Calculated properties

## hexagonal ZrN [P6$_{3}$/mmc], -1.5% (0001) biaxial strain
PBEsol results
remark: without LO-TO splitting
highest phonon wavenumber at q = 0 (without LO–TO splitting): 644 cm^-1

## tetragonal In$_{2}$PAs [P-4m2]
LDA results
remark: without LO-TO splitting
highest phonon wavenumber at q = 0 (without LO–TO splitting): 304 cm^-1

## Sc4AlN5 [R-3m]
MACE-MPA-0 (machine-learned potential) results
remark: without LO-TO splitting
highest phonon wavenumber at q = 0 (without LO–TO splitting): 670 cm^-1

## rhombohedral MgGa$_{2}$P$_{2}$ [R-3m], lattice parameters set to MgGa$_{2}$As$_{2}$ values
PBE results
remark: without LO-TO splitting
highest phonon wavenumber at q = 0 (without LO–TO splitting): 271 cm^-1